C₁₀H₆Te₂ in P-1, #2, ε_biax = -3.6% in the (001) plane
functional: r2SCAN+D3(BJ)
energy difference ΔE with respect to the unstrained lattice: 3.092 meV per atom
average in-plane stress (tensile positive): -1.299 GPa

TaTiN in P4/nmm, #129
functional: LAK
formation energy from the elements: -0.83 eV atom⁻¹

Al2Mo5 in R-3m
functional: r2SCAN meta-GGA
ρ: 8.198 g/cm³
mean nearest-neighbor separation: 2.630 angstrom
length of lattice vector a: 4.445 angstrom
cell length c: 18.95 angstrom
mean Al-site bond distance (CN = 14): 2.906 angstrom

Mo6SnSi in P4/mmm
functional: HSE06 hybrid DFT
volume: 15.5 Å^3/atom